molybdenum (110) substrate carrying an adsorbed layer of atomic zinc, slab area 1.12 × 10⁻¹⁴ cm² per cell; rev-vdW-DF2 (remark: lies above a mixture of thinner and denser layers in rev-vdW-DF2); surface work function at 2.7 adsorbates/nm²: 4.53 eV; average QTAIM (Bader) charge per adsorbate at 2.7 nm⁻²: -0.09 e; surface work function at 5.3 adsorbates/nm²: 4.42 eV; average QTAIM (Bader) charge per adsorbate at 5.3 nm⁻²: -0.09 e; surface work function at 8.0 adsorbates/nm²: 4.38 eV; average QTAIM (Bader) charge per adsorbate at 8.0 nm⁻²: -0.09 e
ruthenium (Ru) in P6$_{3}$/mmc, unsupported Ø 0.49 nm nanowire with [0001] axial orientation, made, periodic cell containing 6 atoms; RPBE on rescaled r²SCAN geometries (remark: this method missed its lab check on elements' work functions); work function: 4.35 eV
pseudomorphic Re on Pt(110), 3 monolayers; r²SCAN+rVV10 (remark: the program warned about an electronic state; the slab's magnetism may be an artefact); work function: 4.53 eV; shortest distance between the first layer and substrate Pt atoms: 2.77 Å; net Bader charge per atom of the first layer: 0.47 e; unsigned Hirshfeld spin moment per atom in the outermost layer: 0.01 μB; top-layer d-band centroid relative to the Fermi energy: -0.80 eV
Al in Fm-3m, free-standing 1.98 nm diameter [110] nanowire, 55 atoms per repeat; r2SCAN (remark: this method missed its lab check on elements' work functions); work function: 4.16 eV
initially clean NiAl(110) after adsorption of 4.3 F atoms per nm², periodic surface cell, 0.92 nm² in area; RPBE//r²SCAN+rVV10 (remark: a rebuilt layer, which a real surface needn't reach; r2SCAN+rVV10 missed its lab check on level shifts); work function: 5.37 eV; Φ(modified) − Φ(unmodified): 0.75 eV
initially bare RuAl(110), after adsorbing 8.0 Cl per nm², 1.00 nm² cell; r²SCAN+rVV10 (remark: r2SCAN+rVV10's magnetism here may be an artefact; this method missed its lab check on level shifts); work function: 4.94 eV; Φ(modified) − Φ(unmodified): 0.11 eV
IrAl in Pm$\bar{3}$m, unsupported (110) film with a thickness of 1.48 nm, made, 7-atomic-layer-thick film; PBEsol on rescaled r²SCAN geometries (remark: this method missed its lab check on elements' work functions); work function: 5.13 eV
coherently strained Al on Pd(100), 1-ML overlayer; r²SCAN+rVV10 (remark: the slab's magnetism may be an artefact); work function: 4.61 eV; shortest distance between the first layer and substrate Pd atoms: 2.54 Å; net Bader charge per atom of the first layer: 1.25 e; unsigned Hirshfeld spin moment per atom in the outermost layer: 0.01 μB